HfPdAgSn (F-43m), with the lattice vectors of HfPdAgAl by HSE -> computed VBM–CBM gap 0.0 eV